Calculated properties

Q: What does r2SCAN meta-GGA give for the (110) face of NiRhBO5 (Cc, #9) (O-terminated, with B, O and NiO beneath)?
A: The work function is 6.9 eV.

Task: estimate the r2SCAN with HSE06 band edges result for nickel substituting for zinc (NiZn) in ZnBeSi2N4 (I-4, #82) (under the most favorable growth conditions for the defect).
Answer: formation energy in the +1 charge state with the Fermi level at the valence band maximum 0.09 eV, formation energy in the 0 charge state with the Fermi level at the valence band maximum 1.69 eV, formation energy in the -1 charge state with the Fermi level at the valence band maximum 5.33 eV and formation energy in the -2 charge state with the Fermi level at the valence band maximum 10.19 eV

Q: What does r2SCAN with HSE06 band edges give for Al on Li's site in LiAlSi2O6 (C2/c)?
A: The emission linewidth at 300 K for hole capture by the +1 charge state is 0.87 eV.

Task: estimate the r2SCAN meta-GGA result for the fluorine–tellurium complex (F_i–Te_Si) in Si.
Answer: complex binding energy (Te_Si[2+] + F_i[-] ⇌ (Te_Si-F_i)[+], isolated defects minus complex) 1.47 eV